At the HSE06 level, the (10-11) Sr3ZnTa2O9 surface (P-3m1) (top layer half a layer of ZnO2, then SrO, from the bulk band edges) shows an ionization energy of 6.75 eV.
At the HSE06 level, the (110) Ga8BiAs7 surface (F-43m) (top layer Ga4BiAs3, then Ga, from the bulk band edges) shows an ionization energy of 4.87 eV.
According to r2SCAN, the (112) SrS2 surface (I4/mcm) (top layer half a layer of Sr2S2, then S, from the bulk band edges) has an ionization energy of 3.83 eV.
According to HSE06, the (001) Ba2Cd(BO3)2 surface (C2/m) (top layer Ba, then 2 O, from the bulk band edges) has an ionization energy of 5.02 eV.
At the HSE06 level, the (100) MnSn4Te5 surface (I4) (top layer Sn, then Te, from the bulk band edges) shows an ionization energy of 4.32 eV.
According to r2SCAN, the (10-10) BiRuSbO6 surface (P-31c) (top layer half a layer of Bi2O4, then RuSb, from the bulk band edges) has an ionization energy of 4.94 eV.
At the HSE06 level, the (001) surface of BiAs3S6 (P21/m) (ending in S over As and S, from the bulk band edges) shows an ionization energy of 5.59 eV.
At the HSE06 level, the (110) Sc2MoO6 surface (P4_2/mnm) (top layer O, then 2 O, from the bulk band edges) shows an ionization energy of 8.16 eV.
At the HSE06 level, the (101) BaZnAsF surface (P4/nmm) (top layer Ba, then ZnF, from the bulk band edges) shows an ionization energy of 2.62 eV.
According to HSE06, the (11-20) surface of Nd(HCO2)3 (R3m) (ending in O over H, C and O, from the bulk band edges) (remark: 4f levels left out) has an ionization energy of 7.75 eV.
At the r2SCAN level, the (110) surface of Cu2In2SeS3 (C2) (ending in Se over In, from the bulk band edges) shows an ionization energy of 5.08 eV.
At the HSE06 level, the (110) thortveitite-type Zn2P2O7 surface (top layer 2 O, then Zn, from the bulk band edges) shows an ionization energy of 8.60 eV.